DFT results

BaCo2P4O14 (P-1, triclinic)
functional: r2SCAN+U
second-order elastic constant C44: 42.1 GPa
second-order elastic constant C55: 37.9 GPa
second-order elastic constant C66: 47.0 GPa
second-order elastic constant C14: -7.7 GPa
second-order elastic constant C15: 5.8 GPa
second-order elastic constant C16: 4.3 GPa

Nb2Ni2Ru intermetallic (P4/mbm, tetragonal)
functional: r2SCAN
second-order elastic constant C11: 345 GPa
second-order elastic constant C12: 194 GPa
second-order elastic constant C13: 184 GPa
second-order elastic constant C33: 324 GPa
second-order elastic constant C44: 90.8 GPa
second-order elastic constant C66: 110 GPa